First-principles data

According to r²SCAN, Rh on Mo's site at the top of the slip by 1/2[1-11] on (110) in molybdenum in Im-3m, #229 (remark: not checked against measurements) has a segregation energy at the site closest to the fault plane (negative = bound) of -0.814 eV and a Δγ per 1% of sites (dilute random solution estimate) of -48.1 mJ/m².
At the PBEsol on r²SCAN geometries level, Bi on Si's site at the extrinsic stacking fault on (111) in SiC in F-43m (charge +1) (remark: not checked against measurements) shows a dopant segregation energy at the site closest to the fault plane, taken from the side of the polar fault with the lower dopant energy, negative values meaning segregation is favored of 0.210 eV and a dopant segregation energy at the most favorable site near the fault, taken from the side of the polar fault with the lower dopant energy, negative values meaning segregation is favored of 0.063 eV.
At the r²SCAN level, Ge on Cu's site at the extrinsic stacking fault on (111) in Cu in Fm-3m (remark: not checked against measurements) shows a segregation energy at the site closest to the fault plane (negative = bound) of -0.093 eV.
At the RPBE on r²SCAN geometries level, As on Ru's site at the top of the slip by 1/3[-12-10] on (10-10) in ruthenium in P63/mmc, #194 (remark: not checked against measurements) shows a segregation energy at the site closest to the fault plane (negative = bound) of -0.634 eV and a ΔE_seg (most favorable site near the fault, negative = segregation favored) of -0.793 eV.
At the PBEsol on r²SCAN geometries level, Te on N's site at the I1 stacking fault on (0001) in aluminum nitride in P63mc, #186 (net charge +1 e) (remark: not checked against measurements; a lower structure may be missing) shows a dopant segregation energy at the site closest to the fault plane, taken from the side of the polar fault with the lower dopant energy, negative values meaning segregation is favored of -0.091 eV.
According to HSE06 on r²SCAN geometries (VASP), Ca on Ga's site at the coherent twin boundary on (111) in gallium arsenide in F-43m, #216 (rotational twin, charge state -1) (remark: not checked against measurements; uncertain by about 0.005 eV from the potential step across the fault) has a dopant segregation energy at the site closest to the fault plane, taken from the side of the polar fault with the lower dopant energy, negative values meaning segregation is favored of -0.066 eV and a dopant segregation energy at the most favorable site near the fault, taken from the side of the polar fault with the lower dopant energy, negative values meaning segregation is favored of -0.100 eV.
According to r²SCAN (VASP), interstitial O at the coherent twin boundary on (111) in Al in Fm-3m (remark: not checked against measurements) has a ΔE_seg, most favourable site in the fault, negative values favouring segregation of -0.012 eV.
At the RPBE on r²SCAN geometries level, Rh on Nb's site at the coherent twin boundary on (112) in niobium in Im-3m, #229 (after in-plane rigid-body translation from the ideal configuration) (remark: not checked against measurements) shows a segregation energy at the site closest to the fault plane (negative = bound) of 0.086 eV.
At the r²SCAN (VASP) level, Sn on Ge's site at the intrinsic stacking fault on (111) in Ge in Fd-3m (charge 0) (remark: not checked against measurements) shows a segregation energy at the site closest to the fault plane (negative = bound) of -0.047 eV and a Δγ per 1% of sites (dilute random solution estimate) of -0.9 mJ/m².
At the HSE06 on r²SCAN geometries level, As on O's site at the prismatic stacking fault on (11-20) in zinc oxide in P63mc, #186 (displacement vector 1/2[1-101], charge state -1) (remark: not checked against measurements) shows a segregation energy at the site closest to the fault plane (negative = bound) of -0.492 eV.
At the r²SCAN level, As on W's site at the top of the slip by 1/2[11-1] on (112) in tungsten in Im-3m, #229 (remark: not checked against measurements) shows a segregation energy at the site closest to the fault plane (negative = bound) of -1.661 eV.
At the PBEsol on rescaled r²SCAN geometries (VASP) level, In on Si's site at the extrinsic stacking fault on (111) in silicon in Fd-3m, #227 (net charge -1 e) (remark: not checked against measurements) shows a segregation energy at the site closest to the fault plane (negative = bound) of -0.028 eV and a ΔE_seg (most favorable site near the fault, negative = segregation favored) of -0.065 eV.
According to r²SCAN, Ga on Ir's site at the intrinsic stacking fault on (111) in iridium in Fm-3m, #225 (remark: not checked against measurements) has a segregation energy at the site closest to the fault plane (negative = bound) of -0.299 eV.
According to RPBE on rescaled rev-vdW-DF2 geometries, As in place of one Ta atom 1.2 Å below the Si-terminated TaSi2(10-12) surface (remark: the same calculation in rev-vdW-DF2 missed its lab check on pure metals; metastable, as the impurity lies lower away from the site; reference state: metastable, as a structure with a displaced host atom lies lower) has a segregation energy relative to the equivalent site 4.2 Å below the surface (negative if this site is favored) of -1.64 eV.
At the r²SCAN+rVV10 on rescaled rev-vdW-DF2 geometries level, substitutional O at the Si site 3.0 Å below the Co/Si-terminated CoSi(100) surface (off-site relaxation of O) (remark: the same calculation in rev-vdW-DF2 missed its lab check on pure metals; the slab may have a lower magnetic state) shows a segregation energy relative to the equivalent site 4.4 Å below the surface (negative if this site is favored) of -0.55 eV.
According to PBEsol on r²SCAN geometries, In on Zn's site at the coherent twin boundary on (111) in zinc selenide in F-43m, #216 (rotational twin, charge state +1) (remark: not checked against measurements) has a dopant segregation energy at the site closest to the fault plane, taken from the side of the polar fault with the lower dopant energy, negative values meaning segregation is favored of -0.008 eV and a dopant segregation energy at the most favorable site near the fault, taken from the side of the polar fault with the lower dopant energy, negative values meaning segregation is favored of -0.007 eV.
According to r²SCAN, Si on Ga's site at the prismatic stacking fault on (11-20) in gallium nitride in P63mc, #186 (displacement vector 1/2[1-101], charge state +1) (remark: not checked against measurements) has a segregation energy at the site closest to the fault plane (negative = bound) of 0.037 eV and a ΔE_seg (most favorable site near the fault, negative = segregation favored) of -0.208 eV.